We ran r2SCAN ΔSCF on r2SCAN+rVV10 geometries on a C atom (bonded to O and Co) of intact adsorbed Co(CO)3(NO) on bare Cu(111) (coverage 1.14 per nm²) (remark: its lab check passed, but had no case like this) and found that its C 1s binding energy (referenced to the Fermi level, calibrated to one measured line) is 286.31 eV. When a C atom (bonded to 3 H and C; one of 3 alike) of intact adsorbed tBuOH on amorphous HfO2 with 6.7 OH per nm² (coverage 0.84 per nm²) is calculated with HSE06 ΔSCF on r2SCAN+rVV10 geometries (remark: its lab check passed, but had no case like this; one small patch, and a learned potential made the glass), the binding energy Eb of the carbon 1s level with respect to the vacuum level of the surface without adsorbates (calibrated to one measured line) is 289.80 eV. When a C atom (in C4H12NSi; bonded to 2 H, N and C; one of 2 alike) of the adsorbed product of the step Si-H* + SiH2(NEt2)2 → Si-SiH2(NEt2)* + HNEt2 on Si0.5Ge0.5(100)-(2×1), with one H on each dimer atom (coverage 0.82 per nm²) is calculated with HSE06 ΔSCF on r2SCAN+rVV10 geometries (remark: its lab check passed, but had no case like this; one random arrangement of the alloy; the product may have lower forms), the binding energy Eb of the carbon 1s level with respect to the vacuum level of the surface without adsorbates (calibrated to one measured line) is 290.50 eV. When a C atom (in C6H6N; bonded to N and 2 C) of reacted aniline (split into C6H6N (on Si) and H (on N)) on clean (10-10) surface of β-Si3N4 (surface concentration Γ = 0.76 nm⁻²) is calculated with r2SCAN ΔSCF on r2SCAN+rVV10 geometries (remark: its lab check passed, but had no case like this; other products may be lower; less sure, as electrons probably drifted into a level that the hole pulls down), the binding energy Eb of the carbon 1s level with respect to the vacuum level of the surface without adsorbates (calibrated to one measured line) is 292.31 eV. When an added C atom (bonded to 3 H at 1.08 to 1.09 Å and 1 O at 1.42 Å; 4.8 Å into the amorphous SiO2 from the interface) at an O dangling bond (backed by one Si) with added CH3 (charge 0; 4.8 Å into the amorphous SiO2 from the interface) in a stack of SiO2/Si(001) interface is calculated with PBEsol ΔSCF on HSE06 geometries (remark: atoms' shifts narrowly missed their lab check; one small model of the interface), the C 1s BE (vs. Si VBM, calibrated to one measured peak) is 286.16 eV. When a C atom (in C2H5Ga; bonded to 2 H, C and Ga) of reacted GaEt3 (split into C2H5Ga (on Pd) and 2 × C2H5 (on Pd)) on bare (111)-oriented palladium surface (surface concentration Γ = 0.95 nm⁻²) is calculated with RPBE ΔSCF on r2SCAN+rVV10 geometries (remark: its lab check passed, but had no case like this; other products may be lower), the C 1s binding energy (referenced to the Fermi level, calibrated to one measured line) is 283.83 eV. When a C atom (in C2H5; bonded to 2 H and C, and to Ge of the surface) of reacted ZnEt2 (split into C2H6OZn (with OH from the slab, on O) and C2H5 (on Ge)) on Ge(100)-(2×1), with one OH and one H on each dimer, and every OH on the same side of the row (coverage 0.78 per nm²) is calculated with r2SCAN ΔSCF on r2SCAN+rVV10 geometries (remark: its lab check passed, but had no case like this; other products may be lower), the binding energy Eb of the carbon 1s level with respect to the vacuum level of the surface without adsorbates (calibrated to one measured line) is 288.69 eV. We ran PBEsol ΔSCF on r2SCAN+rVV10 geometries on a C atom (bonded to H and C, and to O of the surface) of intact adsorbed C2H2 on clean α-Al2O3(0001) slab (surface concentration Γ = 0.73 nm⁻²) and found that its binding energy Eb of the carbon 1s level with respect to the vacuum level of the surface without adsorbates (calibrated to one measured line) is 290.67 eV. When a C atom (bonded to 2 H, N and C; one of 8 alike) of intact adsorbed Hf(NEt2)4 on bare (0001)-oriented ruthenium surface (surface concentration Γ = 0.63 nm⁻²) is calculated with PBEsol ΔSCF on r2SCAN+rVV10 geometries (remark: its lab check passed, but had no case like this), the C 1s binding energy (referenced to the Fermi level, calibrated to one measured line) is 285.49 eV. We ran r2SCAN ΔSCF on r2SCAN+rVV10 geometries on a C atom (bonded to 3 H and Si; one of 3 alike) of intact adsorbed SiMe3Cl on bare hexagonal La2O3(0001) (coverage 0.83 per nm²) (remark: its lab check passed, but had no case like this; at best metastable, as a reacted form is lower; a little less sure, as it converged slowly) and found that its binding energy Eb of the carbon 1s level with respect to the vacuum level of the surface without adsorbates (calibrated to one measured line) is 289.35 eV. We ran r2SCAN ΔSCF on r2SCAN+rVV10 geometries on a C atom (bonded to H and 2 C; C-C 1.37 to 1.46 Å) of intact adsorbed Pt(MeCp)Me3 on clean, distorted cubic TaN(100) surface (surface concentration Γ = 0.65 nm⁻²) (remark: its lab check passed, but had no case like this; the thin slab distorts; the surface is metastable, as it has a lower form; partly dissociated, with a bond stretched by over 18%; the slab is probably too thin, so it may be 0.4 eV off) and found that its C 1s binding energy (referenced to the Fermi level, calibrated to one measured line) is 284.33 eV. We ran r2SCAN ΔSCF on r2SCAN+rVV10 geometries on a C atom (in C2H6In; bonded to 3 H and In; one of 2 alike) of the adsorbed product of the step O-H* + InMe3 → O-InMe2* + CH4 on hydroxylated α-quartz SiO2(0001) (9.7 geminal OH/nm²) (surface concentration Γ = 0.70 nm⁻²) (remark: its lab check passed, but had no case like this; the product may have lower forms) and found that its binding energy Eb of the carbon 1s level with respect to the vacuum level of the surface without adsorbates (calibrated to one measured line) is 289.41 eV. We ran HSE06 ΔSCF on r2SCAN+rVV10 geometries on a C atom (in C4H12NSi; bonded to 3 H and C; one of 2 alike) of reacted SiH2(NEt2)2 (split into C4H12NSi (on Si) and C4H10N (on Si)) on bare Si(100) in the p(2×2) buckled-dimer reconstruction (surface concentration Γ = 0.42 nm⁻²) (remark: its lab check passed, but had no case like this; other products may be lower) and found that its binding energy Eb of the carbon 1s level with respect to the vacuum level of the surface without adsorbates (calibrated to one measured line) is 290.21 eV. When a C atom (in CH3O; bonded to 3 H and O) of the adsorbed product of the step OH* + MeOH → OMe* + H2O on hydroxylated wurtzite ZnO(0001), with 5.6 bridging OH per nm² (coverage 0.92 per nm²) is calculated with HSE06 ΔSCF on r2SCAN+rVV10 geometries (remark: the slab has an unscreened polarization field; the slab's own field lowers the top's lines by roughly 0.2 eV against the substrate's; the product may have lower forms), the binding energy Eb of the carbon 1s level with respect to the vacuum level of the surface without adsorbates (calibrated to one measured line) is 289.90 eV. We ran r2SCAN ΔSCF on r2SCAN+rVV10 geometries on a C atom (bonded to H and 2 C) of intact adsorbed hexafluoroacetylacetone (enol) on (111) surface of TiN with a full NH overlayer where the next nitrogen layer would lie (surface concentration Γ = 1.08 nm⁻²) (remark: its lab check passed, but had no case like this; an idealized termination; a bond of the surface opens) and found that its C 1s binding energy (referenced to the Fermi level, calibrated to one measured line) is 284.99 eV. We ran RPBE ΔSCF on r2SCAN+rVV10 geometries on a C atom (in C2H5Al; bonded to 2 H and Al, and to 2 Ta of the surface) of reacted AlMe2Cl (split into C2H5Al (on Ta), H (on Ta) and Cl (on Ta)) on bare (110)-oriented tantalum surface (surface concentration Γ = 0.81 nm⁻²) (remark: its lab check passed, but had no case like this; other products may be lower) and found that its C 1s binding energy (referenced to the Fermi level, calibrated to one measured line) is 283.25 eV. We ran r2SCAN ΔSCF on r2SCAN+rVV10 geometries on a C atom (bonded to 3 H and C) of intact adsorbed acetic acid on pristine anatase TiO2(101) (surface concentration Γ = 0.86 nm⁻²) and found that its binding energy Eb of the carbon 1s level with respect to the vacuum level of the surface without adsorbates (calibrated to one measured line) is 291.15 eV. When a C atom (bonded to 3 H and C; one of 3 alike) of intact adsorbed AlEt3 on bare GaN(10-10) (coverage 1.01 per nm²) is calculated with HSE06 ΔSCF on r2SCAN+rVV10 geometries (remark: its lab check passed, but had no case like this; at best metastable, as a reacted form is lower), the binding energy Eb of the carbon 1s level with respect to the vacuum level of the surface without adsorbates (calibrated to one measured line) is 289.89 eV. We ran r2SCAN ΔSCF on r2SCAN+rVV10 geometries on a C atom (bonded to 2 H, C and S) of intact adsorbed BuSH on bare (0001)-oriented cobalt surface (surface concentration Γ = 1.19 nm⁻²) (remark: its lab check passed, but had no case like this; at best metastable, as a reacted form is lower) and found that its C 1s binding energy (referenced to the Fermi level, calibrated to one measured line) is 285.08 eV. When a C atom (in C12H29N3Ta; bonded to 3 H and C; C-C 1.53 Å) of reacted Ta(NtBu)(NEt2)3 (split into C12H29N3Ta (on O and Zr) and C4H10N (on Zr)) on bare, unpassivated (-111) surface of the monoclinic polymorph of ZrO2 (surface concentration Γ = 0.56 nm⁻²) is calculated with PBEsol ΔSCF on r2SCAN+rVV10 geometries (remark: its lab check passed, but had no case like this; other products may be lower), the binding energy Eb of the carbon 1s level with respect to the vacuum level of the surface without adsorbates (calibrated to one measured line) is 289.59 eV. When a C atom (bonded to 2 H, C and Zn; one of 2 alike) of intact adsorbed ZnEt2 on non-crystalline InGaZnO4 carrying 6.9 OH per nm² of surface (surface concentration Γ = 0.43 nm⁻²) is calculated with HSE06 ΔSCF on r2SCAN+rVV10 geometries (remark: its lab check passed, but had no case like this; one small patch, and a learned potential made the glass; the surface is metastable, as it has a lower form), the binding energy Eb of the carbon 1s level with respect to the vacuum level of the surface without adsorbates (calibrated to one measured line) is 288.27 eV. We ran r2SCAN ΔSCF on r2SCAN+rVV10 geometries on a C atom (bonded to 3 C, and to O of the surface) of intact adsorbed (1,3-cyclohexadiene)(methylcyclopentadienyl)iridium on Ir(111), with a quarter layer of O in fcc hollows (2×2) (coverage 0.98 per nm²) (remark: its lab check passed, but had no case like this; partly dissociated, with a bond stretched by over 18%; a bond of the surface opens) and found that its C 1s binding energy (referenced to the Fermi level, calibrated to one measured line) is 285.35 eV. When a C atom (bonded to 3 H and C; one of 2 alike) of intact adsorbed acetylacetone (enol) on bare Cu2O(111) (coverage 0.81 per nm²) is calculated with HSE06 ΔSCF on r2SCAN+rVV10 geometries (remark: its lab check passed, but had no case like this; another termination may be more stable; the surface is metastable, as it has a lower form; includes a rearrangement of the slab), the binding energy Eb of the carbon 1s level with respect to the vacuum level of the surface without adsorbates (calibrated to one measured line) is 290.66 eV. We ran r2SCAN ΔSCF on r2SCAN+rVV10 geometries on a C atom (in C5H7O2; bonded to O and 3 C; one of 2 alike) of reacted acetylacetone (enol) (split into C5H7O2 (on C and Si) and H (on C)) on clean hexagonal 4H-SiC(11-20) (surface concentration Γ = 0.93 nm⁻²) (remark: other products may be lower) and found that its binding energy Eb of the carbon 1s level with respect to the vacuum level of the surface without adsorbates (calibrated to one measured line) is 291.12 eV, its XPS chemical shift of C 1s from the substrate component is 3.31 eV, its initial-state contribution to the substrate-referenced carbon 1s binding-energy shift is 2.29 eV and its C 1s final-state shift vs. the substrate line is 1.02 eV. When a C atom (in C6H12NSi2; bonded to 3 H and Si; C-Si 1.87 Å; one of 2 alike) of reacted SiMe3(NHSiMe3) (split into C6H12NSi2 (on Ti) and 7 × H (on Ti)) on bare (0001)-oriented titanium surface (surface concentration Γ = 0.84 nm⁻²) is calculated with PBEsol ΔSCF on r2SCAN+rVV10 geometries (remark: its lab check passed, but had no case like this; other products may be lower; the hole is probably overscreened in this small cell; a charge-transfer final state, so the main line may lie higher), the C 1s binding energy (referenced to the Fermi level, calibrated to one measured line) is 284.44 eV. When a C atom (bonded to 3 H and N; one of 8 alike) of intact adsorbed Sn(NMe2)4 on bare (100) face of MgO (surface concentration Γ = 0.71 nm⁻²) is calculated with r2SCAN ΔSCF on r2SCAN+rVV10 geometries (remark: its lab check passed, but had no case like this), the binding energy Eb of the carbon 1s level with respect to the vacuum level of the surface without adsorbates (calibrated to one measured line) is 290.18 eV. When a C atom (in C5HF6O2; bonded to O and 2 C; one of 2 alike) of reacted hexafluoroacetylacetone (enol) (split into C5HF6O2 (on Sn) and H (on O)) on bare rutile SnO2(110) (coverage 0.78 per nm²) is calculated with r2SCAN ΔSCF on r2SCAN+rVV10 geometries (remark: its lab check passed, but had no case like this; other products may be lower; less sure, as electrons probably drifted into a level that the hole pulls down), the binding energy Eb of the carbon 1s level with respect to the vacuum level of the surface without adsorbates (calibrated to one measured line) is 293.38 eV. We ran RPBE ΔSCF on r2SCAN+rVV10 geometries on a C atom (bonded to H, 2 C and Co; one of 4 alike) of intact adsorbed CoCp2 on bare RuAl(110) (coverage 1.00 per nm²) (remark: its lab check passed, but had no case like this; partly dissociated, with a bond stretched by over 18%; may be in another magnetic state; at best metastable, as a reacted form is lower) and found that its C 1s binding energy (referenced to the Fermi level, calibrated to one measured line) is 283.93 eV. We ran PBEsol ΔSCF on r2SCAN+rVV10 geometries on a C atom (bonded to H, 2 C and Pt, and to W of the surface) of intact adsorbed Pt(MeCp)Me3 on bare (110)-oriented tungsten surface (surface concentration Γ = 0.88 nm⁻²) (remark: its lab check passed, but had no case like this; partly dissociated, with a bond stretched by over 18%; at best metastable, as a reacted form is lower) and found that its C 1s binding energy (referenced to the Fermi level, calibrated to one measured line) is 284.32 eV. When a C atom (bonded to H and 2 C, and to Ni of the surface) of intact adsorbed RuCp2 on bare, unpassivated NiSi(010) (space group No. 62, Pnma setting, b shortest) (surface concentration Γ = 0.89 nm⁻²) is calculated with r2SCAN ΔSCF on r2SCAN+rVV10 geometries (remark: its lab check passed, but had no case like this; the thin slab distorts; the surface is metastable, as it has a lower form; partly dissociated, with a bond stretched by over 18%), the C 1s binding energy (referenced to the Fermi level, calibrated to one measured line) is 284.21 eV.